{"formula": "SnO2(110) (rutile, fluorinated, 4.7 terminal + 4.7 bridging F per nm²) after 1:2 replacement of O by F at 4.7 O sites per nm²", "case": "1.29 nm^2 surface supercell", "xc": "HSE06//r2SCAN+rVV10", "remark": "a rebuilt layer, which a real surface needn't reach; sensitive to the slab's thickness", "VBM of the upper half of the slab vs. vacuum [eV]": -11.78, "CBM of the slab's upper half vs. vacuum [eV]": -8.32}
{"formula": "zincblende AlN with 66.7% Sc cation substitution", "case": "zero pressure, one Sc32Al16N48 SQS", "xc": "HSE06 on r2SCAN+rVV10 geometries", "remark": "not checked against measurements", "energy relative to the rock salt phase [meV per formula unit]": 310.3}
{"formula": "NH2- and NH-covered beta-phase Si3N4(10-10) (4.5 and 4.5 per nm², respectively)", "case": "reacted HCl (split into Cl (with no bond to the surface) and H (on N)), adsorbed at a surface density of 0.76 × 10¹⁴ per cm²", "xc": "r2SCAN on r2SCAN+rVV10 geometries", "remark": "other products may be lower", "adsorbate-induced vacuum level shift relative to the adsorbate-free surface [eV]": 0.40}
{"formula": "the reaction Al(C2H5)F* → AlF* + C2H5* on Al/Ni-terminated NiAl(110)", "xc": "harmonic transition-state theory on optB88-vdW//rev-vdW-DF2", "remark": "the same calculation in rev-vdW-DF2 missed its lab check on barriers; the saddle has no imaginary mode on a rigid slab", "log10(k_1/s⁻¹), forward step, T = 200 °C": 3.0, "log10(k_1/s⁻¹), forward step, T = 300 °C": 4.6, "log10(k_1/s⁻¹), forward step, T = 400 °C": 5.8, "log10 of the reverse reaction rate per site in s⁻¹ at unit coverages and 300 °C": 10.7}
{"formula": "magnesium monoxide", "case": "(Vac_Mg + H_i) complex, charge +1, spin 1, about Cs symmetry, nucleus: O with 5 Mg at 2.12 to 2.24 Å, with the most spin", "xc": "HSE06 hybrid DFT", "remark": "HSE06, which gave the structure, may spread the hole too far", "p-projected spin magnetization within the atom's PAW sphere [electrons]": 0.613}
{"formula": "gaseous ZrO2", "case": "name: zirconium dioxide", "xc": "ωB97M-V//ωB97X-D3(BJ)", "O 2p character of the vertically ionized orbital [%]": 97, "root-mean-square (RMS) radius of the orbital from which the electron is removed in vertical ionization [Å]": 1.7}
{"formula": "Al0.83Sc0.17N in the flat-layer P6_3/mmc-type hexagonal structure (planarity imposed), 8.33% of cation sites occupied by Lu", "case": "zero pressure, one Al36Sc8Lu4N48 SQS", "xc": "r2SCAN+rVV10", "average Bader charge of Al [e]": 2.51, "average Bader charge of Lu [e]": 1.91, "average Bader charge of Sc [e]": 1.88, "average Bader charge of N [e]": -2.36}
{"formula": "CrB-type scandium monosilicide", "case": "no grain boundaries, completely diffuse surface scattering, orientation average", "xc": "PBEsol + a Boltzmann size-effect model", "remark": "not checked against measurements; its bulk resistivity comes from a calculation that missed its lab check", "thin-film resistivity at 295 K and 5 nm thickness [uOhm cm]": 54.5, "thin-film resistivity at 295 K and 10 nm thickness [uOhm cm]": 41.0, "thin-film resistivity at 295 K and 20 nm thickness [uOhm cm]": 33.9, "thin-film resistivity at 295 K and 50 nm thickness [uOhm cm]": 29.7}
{"formula": "a free-standing (111) film of 5 cation layers cut from polar orthorhombic (Pca21) HfO2", "case": "polar axis c, with 1 × (O²⁻ added on the positive face and O²⁻ taken off on the negative face) per 45 Å² cell", "xc": "r2SCAN on r2SCAN+rVV10 geometries", "remark": "not checked against measurements; includes the effect of the field from its faces' net charge", "surface excess energy per unit area relative to the parent crystal, averaged over both sides [J/m^2]": 1.626, "E − E(bulk monoclinic P21/c) [meV per cation]": 517.6, "ΔE per added surface charge pair vs. the bare slab (ΔE < 0 is favorable) [eV]": 0.698}
{"formula": "wurtzite AlN with Lu on 16.7% of the cation sites", "case": "(0001) film at -3% biaxial strain, one quasi-random Al40Lu8N48 cell, uniform polarization reversal through the layered hexagonal structure", "xc": "HSE06 on r2SCAN+rVV10 geometries", "theoretical E_gap (at the transition state) [eV]": 3.97}
{"formula": "*SiH3SiH2SiH2 → *SiH2SiH2 + *SiH3 on the Si-terminated (110) facet of Mo5Si3", "xc": "optB88-vdW//rev-vdW-DF2", "remark": "the same calculation in rev-vdW-DF2 missed its lab check; a bond is so stretched that an adsorbate may be little more than its pieces", "energy barrier for the surface reaction from the adsorbed initial state [eV]": 0.12}
{"formula": "ordered Hf0.5Zr0.5O2", "sg": "Pc, No. 7", "case": "(N_O + N_O) complex, orthorhombic (polar), (001) planes occupied alternately by Hf and Zr, defect charge +4, O site with CN = 4, C1 local symmetry", "xc": "RPBE at r2SCAN's lattice", "length of the defect's N-N bond [Å]": 1.134}
{"formula": "interstitial H near the interface of SiO2 on the polar faces of 4H-SiC", "case": "4.1 Å into the amorphous SiO2 from interface 2, the C face, (000-1), of 4H-SiC against SiO2, bonded to 1 O at charge +1, bonded to 1 Si at charge -1", "xc": "TASK", "remark": "one site in one model; a metastable level in HSE06; the same calculation in HSE06 missed its lab check", "ε(0/-1) − E_VBM, 4H-SiC [eV]": 1.87}
{"formula": "the reaction Si2H6* + F* → SiH3SiH2* + HF* on Mo(110) precovered with 7.1 F per nm²", "case": "1.12 nm² cell", "xc": "r2SCAN+rVV10//rev-vdW-DF2", "remark": "the same calculation in rev-vdW-DF2 missed its lab check on clean surfaces' barriers; the layer rearranges into a higher form than its reference, and a lower one may exist; an adsorbed state may be short-lived; an adsorbate has partly split", "E_TS − E(separately adsorbed products) [eV]": 1.88}
{"formula": "TiN(111) surface with a full O monolayer at bulk-continuation N sites, one in three O present as O-H", "case": "TiCl4 adsorbed, simulation cell cross-section 0.93 nm²", "xc": "r2SCAN+rVV10", "supercell dipole moment change due to adsorption, positive when the positive end points to the vacuum [e Å]": -1.09, "work function change ΔΦ on adsorption [eV]": 2.11, "ZPVE contribution to the adsorption energy [eV]": -0.02, "harmonic adsorption entropy at 250 °C and 1 bar [J/(mol K)]": -186}
{"formula": "the gas-phase dissociative ionization e⁻ + tBuCHO → (CH3)3CCO⁺ + H + 2 e⁻", "case": "parent molecule: 2,2-dimethylpropanal", "xc": "B2GP-PLYP-D3(BJ)//ωB97X-D3(BJ)", "remark": "this method's mean absolute error is over its lab check's limit", "thermochemical threshold at 0 K [eV]": 10.07}